{"formula": "Pb₇SnTe₈", "sg": "Fm3̄m, cubic", "case": "(110) facet, half a layer of Pb₄Te₄ termination above Pb₃SnTe₄", "xc": "r2SCAN+rVV10", "γ_surf [J/m2]": 0.44}
{"formula": "SrCuF6", "sg": "R-3m", "case": "(11-20) surface, ending in 2 F over SrCuF2", "xc": "r2SCAN meta-GGA", "remark": "The work function lies outside the usual range, so it may be wrong", "γ_surf [J/m2]": 0.21}
{"formula": "Zn₃P₂S₈", "sg": "P4̄n2, tetragonal", "case": "(111) facet, 4 S termination above 3 Zn", "xc": "r2SCAN meta-GGA", "γ_surf [J/m2]": 0.30}
{"formula": "BiAlIrO₆", "sg": "P3̄1c, trigonal", "case": "(101̄2) facet, 2 O termination above 2 O and AlIr", "xc": "r2SCAN meta-GGA", "γ_surf [J/m2]": 0.80}
{"formula": "TlTi5Se8", "sg": "C2/m", "case": "(20-1) surface, ending in half a plane of Tl over Se", "xc": "r2SCAN meta-GGA", "γ_surf [J/m2]": 0.23}
{"formula": "BiCuOTe", "sg": "P4/nmm, tetragonal", "case": "(102) facet, CuO termination above Te", "xc": "r2SCAN meta-GGA", "γ_surf [J/m2]": 0.33}
{"formula": "Ca2Co3O8", "sg": "P-1", "case": "(01-1) surface, ending in O over O and CaCo", "xc": "r2SCAN+U", "γ_surf [J/m2]": 1.06}
{"formula": "LiDyP₄O₁₂", "sg": "C2/c, monoclinic", "case": "(001) facet, half a layer of O termination above O, half a layer of O and P", "xc": "r2SCAN meta-GGA", "γ_surf [J/m2]": 0.80}